Simulation summary

Si-terminated NbSi$_2$(10$\bar{1}$2) with subsurface interstitial Cl, Cl in its lowest-energy position at 2.15–4.3 Å depth, 1.0 atoms nm⁻²; rev-vdW-DF2 (remark: metastable, as a structure with a displaced host atom lies over 1 eV lower); maximum relaxation distance of any host atom 0.87 Å; strain energy in the host matrix 3.94 eV
interstitial hydrogen just below the rhodium (100) surface, least strongly bound atom of the H adlayer (10.4 nm⁻², 6 per cell), lowest-energy site at a depth of 2.15 to 4.3 Å, other adatoms remaining on the surface; rev-vdW-DF2; largest shift in a host atom's position caused by all hydrogen atoms in the cell 0.07 Å; elastic energy stored in the cell's host lattice by all its hydrogen atoms 0.14 eV
the transition state for diffusion of C into the Al/Ru-terminated RuAl(110) surface, 1.3 C atoms/nm², between its most stable site on the surface and that up to 2.15 Å deep; rev-vdW-DF2; maximum relaxation distance of any host atom 1.13 Å; strain energy in the host matrix 1.62 eV
transition state for diffusion of F into the Ru/Si-terminated CsCl-type RuSi(110) surface, 9.6 F nm⁻² adsorbed layer with 7 atoms per cell, most weakly bound atom, between its lowest-energy site at depth 0 to 2.15 Å and that at depth 2.15 to 4.3 Å, other atoms of the layer left on the surface; rev-vdW-DF2 (remark: the saddle leads to a state with a displaced host atom); largest shift in a host atom's position caused by all fluorine atoms in the cell 1.37 Å; elastic energy stored in the cell's host lattice by all its fluorine atoms 8.03 eV
subsurface interstitial F under the ferromagnetic Co(0001) surface, the most weakly bound atom of an adsorbed layer of 10.5 F atoms/nm² (5 per cell), with the others left on the surface, most stable site 2.15 to 4.3 Å deep; rev-vdW-DF2 (remark: metastable, as a structure with a displaced host atom lies lower); largest shift in a host atom's position caused by all fluorine atoms in the cell 0.84 Å; elastic energy stored in the cell's host lattice by all its fluorine atoms 2.63 eV
atomic F on the Si-terminated C49-TiSi2(021) surface, axes a < c < b, the most weakly bound atom of an adsorbed layer of 4.9 F atoms/nm² (4 per cell), with the others left on the surface, most stable site; rev-vdW-DF2 (remark: the real surface would probably be partly covered by its own adatoms); largest shift in a host atom's position caused by all fluorine atoms in the cell 0.35 Å; elastic energy stored in the cell's host lattice by all its fluorine atoms 0.74 eV
N/Ti(0001), N areal density 1.9 nm⁻², minimum-energy site; rev-vdW-DF2 (remark: magnetic, but relaxed without spin); maximum relaxation distance of any host atom 0.72 Å; strain energy in the host matrix 0.83 eV
transition state for diffusion of O into the Si-terminated hexagonal MoSi2(10-11) surface, 1.4 × 10¹⁴ O atoms/cm², between the preferred subsurface site in the top 2.15 Å and the preferred site 2.15–4.3 Å deep; rev-vdW-DF2; maximum relaxation distance of any host atom 0.46 Å; strain energy in the host matrix 1.42 eV
F/IrSi(011) (Si-terminated surface), lattice setting b < a < c, 1.3 × 10¹⁴ F atoms/cm², preferred site; rev-vdW-DF2; maximum relaxation distance of any host atom 0.19 Å; strain energy in the host matrix 0.15 eV
transition state for B diffusion into Al/Co-terminated CoAl(110), 1.5 × 10¹⁴ B atoms/cm², between the preferred subsurface site in the top 2.15 Å and the preferred site 2.15–4.3 Å deep; rev-vdW-DF2; maximum relaxation distance of any host atom 0.57 Å; strain energy in the host matrix 2.40 eV
B in-diffusion saddle point for the Si termination of NiSi$_2$(111), 2.0 × 10¹⁴ B atoms/cm², between the preferred subsurface site in the top 2.58 Å and the preferred site 2.58–5.16 Å deep; rev-vdW-DF2 (remark: the saddle leads to a state with a displaced host atom); maximum relaxation distance of any host atom 0.72 Å; strain energy in the host matrix 1.70 eV
subsurface interstitial S under the Al/Rh-terminated RhAl(110) surface, 1.3 S atoms/nm², most stable site 2.15 to 4.3 Å deep; rev-vdW-DF2 (remark: metastable, as a structure with a displaced host atom lies lower); maximum relaxation distance of any host atom 0.86 Å; strain energy in the host matrix 3.96 eV
transition state for diffusion of H into the TiN(100) surface, 1.4 × 10¹⁴ H atoms/cm², between the preferred subsurface site in the top 2.15 Å and the preferred site 2.15–4.3 Å deep; rev-vdW-DF2; maximum relaxation distance of any host atom 0.22 Å; strain energy in the host matrix 0.75 eV
interstitial oxygen just below the palladium (111) surface, least strongly bound atom of the O adlayer (10.1 nm⁻², 6 per cell), lowest-energy site at a depth of 2.15 to 4.3 Å, other adatoms remaining on the surface; rev-vdW-DF2; largest shift in a host atom's position caused by all oxygen atoms in the cell 0.55 Å; elastic energy stored in the cell's host lattice by all its oxygen atoms 1.57 eV
F in-diffusion saddle point for the Si termination of TaSi$_2$(10$\bar{1}$2), 4.9 F nm⁻² adsorbed layer with 5 atoms per cell, most weakly bound atom, between its lowest-energy site at depth 0 to 2.15 Å and that at depth 2.15 to 4.3 Å, other atoms of the layer left on the surface; rev-vdW-DF2 (remark: the saddle leads to a state with a displaced host atom); largest shift in a host atom's position caused by all fluorine atoms in the cell 2.45 Å; elastic energy stored in the cell's host lattice by all its fluorine atoms 3.94 eV
subsurface interstitial B under the Al-terminated NiAl(100) surface, 1.5 B atoms/nm², most stable site 2.15 to 4.3 Å deep; rev-vdW-DF2 (remark: run without spin, though it may be magnetic); maximum relaxation distance of any host atom 0.51 Å; strain energy in the host matrix 1.72 eV
interstitial nitrogen just below the copper (111) surface, least strongly bound atom of the N adlayer (5.9 nm⁻², 3 per cell), lowest-energy site at a depth of up to 2.15 Å, other adatoms remaining on the surface; rev-vdW-DF2 (remark: this atom moved to a lower site on the surface, so it may no longer be the most weakly bound; metastable, as a structure with a displaced host atom lies lower); largest shift in a host atom's position caused by all nitrogen atoms in the cell 0.96 Å; elastic energy stored in the cell's host lattice by all its nitrogen atoms 1.33 eV
atomic Si on the Al-terminated γ-TiAl(110) surface, indices of the four-atom cell, 1.5 Si atoms/nm², most stable site; rev-vdW-DF2 (remark: metastable, as a structure with a displaced host atom lies lower); maximum relaxation distance of any host atom 0.19 Å; strain energy in the host matrix 0.20 eV